CsAuTe (Pmma), Au vacancy defect / the study of a defect (r²SCAN+rVV10, against HSE06's band edges, with one trapped carrier's self-interaction removed) / mid-gap defect formation energy in the most favourable chemical-potential limit 0.33 eV
Mg2TeSe (R3m), interstitial Cu / the study of a defect (r²SCAN+rVV10, against HSE06's band edges, with one trapped carrier's self-interaction removed) / mid-gap defect formation energy in the most favourable chemical-potential limit 1.02 eV / interstitial formation energy at mid-gap (elemental reference) 1.02 eV
BaBi2O6 (P-31m), interstitial Sr atom / the study of a defect (r²SCAN, against HSE06's band edges) / mid-gap defect formation energy in the most favourable chemical-potential limit 0.18 eV / interstitial formation energy at mid-gap (elemental reference) -6.58 eV
MgBeSe2 (I-42d), Sb dopant on a Se site / the study of a defect (r²SCAN, against HSE06's band edges) / mid-gap defect formation energy in the most favourable chemical-potential limit 1.60 eV
HfZrO4 (P-4m2), Bi on Hf's site / the study of a defect (r²SCAN, against HSE06's band edges) / mid-gap defect formation energy in the most favourable chemical-potential limit 0.34 eV
Ga4SnSb2Te (I-42m), interstitial Zn atom / the study of a defect (r²SCAN+rVV10, against HSE06's band edges) / mid-gap defect formation energy in the most favourable chemical-potential limit 2.02 eV / interstitial formation energy at mid-gap (elemental reference) 1.78 eV
Al2SbAs (I-42d), vanadium dopant on an Al site / the study of a defect (r²SCAN+rVV10, against HSE06's band edges) / mid-gap defect formation energy in the most favourable chemical-potential limit 1.34 eV
CuAu-ordered InGaSb2 (P-4m2), Mg on In's site / the study of a defect (r²SCAN+rVV10, against HSE06's band edges) / mid-gap defect formation energy in the most favourable chemical-potential limit 0.39 eV
Mg2GeSiN4 (Pmn2_1), vanadium dopant on a Si site / the study of a defect (r²SCAN, against HSE06's band edges) / mid-gap defect formation energy in the most favourable chemical-potential limit 0.62 eV
MgAl2O4 spinel (Fd-3m), O vacancy defect / the study of a defect (r²SCAN, against HSE06's band edges) / mid-gap defect formation energy in the most favourable chemical-potential limit 1.03 eV
MoN2 (P-6m2), S on N's site / the study of a defect (r²SCAN, against HSE06's band edges) / mid-gap defect formation energy in the most favourable chemical-potential limit 3.05 eV
Lu2Hf2O7 (C2/m), interstitial F / the study of a defect (r²SCAN, against HSE06's band edges, with one trapped carrier's self-interaction removed) / mid-gap defect formation energy in the most favourable chemical-potential limit 0.14 eV / interstitial formation energy at mid-gap (elemental reference) -3.10 eV
La3Cu3Bi4 (I-43d), interstitial Ga atom / the study of a defect (r²SCAN+rVV10, against HSE06's band edges) / mid-gap defect formation energy in the most favourable chemical-potential limit 3.26 eV / interstitial formation energy at mid-gap (elemental reference) 2.77 eV
Sb2Se2S (R-3m), Ge dopant on a Sb site / the study of a defect (r²SCAN+rVV10, against HSE06's band edges) / mid-gap defect formation energy in the most favourable chemical-potential limit 0.19 eV
calcite-type InBO3, Cu dopant on an In site / the study of a defect (r²SCAN, against HSE06's band edges) / mid-gap defect formation energy in the most favourable chemical-potential limit 1.32 eV
Ca7SnN6 (Ibam), Au on Sn's site / the study of a defect (r²SCAN, against HSE06's band edges) / mid-gap defect formation energy in the most favourable chemical-potential limit 2.69 eV
zinc-blende GaAs, Hg dopant on a Ga site / the study of a defect (r²SCAN, against HSE06's band edges) / mid-gap defect formation energy in the most favourable chemical-potential limit 0.62 eV
Cd2Ge2AsP3 (C2), interstitial Na atom / the study of a defect (r²SCAN, against HSE06's band edges) / mid-gap defect formation energy in the most favourable chemical-potential limit 1.30 eV / interstitial formation energy at mid-gap (elemental reference) 0.24 eV
BiScO3 (C2/c), interstitial C / the study of a defect (r²SCAN, against HSE06's band edges) / mid-gap defect formation energy in the most favourable chemical-potential limit 1.96 eV / interstitial formation energy at mid-gap (elemental reference) 1.15 eV
alpha-Mg2C3, interstitial Zn atom / the study of a defect (r²SCAN, against HSE06's band edges) / mid-gap defect formation energy in the most favourable chemical-potential limit 3.00 eV / interstitial formation energy at mid-gap (elemental reference) 2.75 eV
Y3ScO6 (R-3), O on the Sc site / the study of a defect (r²SCAN, against HSE06's band edges, with one trapped carrier's self-interaction removed) / mid-gap defect formation energy in the most favourable chemical-potential limit 3.85 eV / defect formation energy at mid-gap on the lowest-energy site under the most favorable growth conditions 3.85 eV
Y4C7 (P21/c), interstitial Na / the study of a defect (r²SCAN, against HSE06's band edges) / mid-gap defect formation energy in the most favourable chemical-potential limit 2.22 eV / interstitial formation energy at mid-gap (elemental reference) 2.22 eV
Sb4Se3S3 (Pmc2_1), Pd dopant on a Sb site / the study of a defect (r²SCAN+rVV10, against HSE06's band edges) / mid-gap defect formation energy in the most favourable chemical-potential limit 0.50 eV
Ti3W2O12 (Pbcn), interstitial Mn atom / the study of a defect (r²SCAN, against HSE06's band edges) / mid-gap defect formation energy in the most favourable chemical-potential limit -1.56 eV / interstitial formation energy at mid-gap (elemental reference) -3.83 eV